First-principles data

Compound & Space group & System & Theory & Work function [eV] \\
\hline
Pd4Au4Bi & - & (100)-oriented slab, about 9 Å thick (on the ordered crystal's own axes), with Cu for the outermost Au & HSE06 hybrid DFT & 4.34 \\
AuCrTe2(11-20) slab & R-3m, rhombohedral & 7.9 Å film & r2SCAN meta-GGA & 5.15 \\
VMo2(001) slab & I4/mmm, tetragonal & 4.6 Å film & r2SCAN+SOC & 3.92 \\
MgTi4Rh5 & P4/mmm & (110) surface, 6.6 Å film & DFT (PBEsol) & 4.40 \\